DFT results

[r²SCAN] NaCd2GaO4 (#121): electron effective mass = 0.23 electron masses